Calculated properties

Calculations on a Zn atom (bonded to 4 O; 2.78 Å from the defect) at an O vacancy (charge 0; the missing O was bonded to 2 In and 2 Zn; nearest metals In at 1.4 Å, Zn at 1.8 Å, In at 2.4 Å, Zn at 2.8 Å and In at 3.8 Å) in amorphous InGaZnO4 with LAK on r2SCAN geometries (remark: such values missed their lab check; a learned potential made the glass) yield an electric quadrupole interaction constant C_Q(⁶⁷Zn) of 29.2 MHz.